DFT results

single H atom adsorbed on bare Si(100) in the p(2×2) asymmetric-dimer reconstruction; transition-state theory on HSE06//r²SCAN+rVV10 with r²SCAN+rVV10's prefactor (remark: the same calculation in r2SCAN+rVV10 missed its lab check on barriers; the prefactor is assumed, and may be tenfold off); jump rate per path in the next-easiest direction after the easiest at 25 °C: 2.7e-20 s⁻¹; jump rate per path in the next-easiest direction after the easiest at 100 °C: 1e-13 s⁻¹; jump rate per path in the next-easiest direction after the easiest at 250 °C: 3.3e-06 s⁻¹; jump rate per path in the next-easiest direction after the easiest at 400 °C: 0.051 s⁻¹